| crystal | system | theory | remark | base-10 logarithm of the per-bond Eyring rate in s⁻¹ at 80 °C and an etchant concentration of 1 mol L⁻¹ |
|---|---|---|---|---|
| Si–Si oxidation by HO$_2$⁻(aq) in silicon modeled as the SiH$_2$(OH)-SiH$_2$SiH$_3$ cluster | 3 further explicit waters, etchant at 1 mol/L, multistep oxidation | ωB97M-V/C-PCM//B3LYP-D4 | this method missed its lab check; the change with temperature is unreliable | 9.3 |